First-principles data

Q: What does r2SCAN give for Sr3Ca2Bi2O2 in P-4m2 (remark: doubtful: the cell and its end members may not have kept one structure)?
A: The energy of mixing from Sr5Bi2O2 and Ca5Bi2O2 in the P4/mmm structure is 33.80 meV/atom.